| crystal | space group | case | functional | remark | result |
|---|---|---|---|---|---|
| ordered Mg0.5Cd0.5Se | R3m, no. 160 | - | GLLB-SC | - | calculated direct gap Eg,dir 2.604 eV |
| HfPd2P2 | P-3m1, no. 164 | - | PET-OMat-S (machine-learned potential) | without LO-TO splitting | highest phonon wavenumber at q = 0 (without LO–TO splitting) 318 cm-1 |
| half-Heusler TiPtGe | F-43m | at 6 GPa | GGA-PBEsol | - | minimum optical phonon frequency ω_min at the Γ point (imaginary modes negative) 212.1 cm-1; lattice thermal conductivity (κxx + κyy + κzz)/3 at 300 K 34.29 W/(m K); lattice thermal conductivity (κxx + κyy + κzz)/3 at 300 K with one isotope per element 35.32 W/(m K) |
| FrSr2F5 | I4/mmm, no. 139 | - | r²SCAN | doubtful | hole effective mass mh* harmonically averaged over directions 3.496 m0 |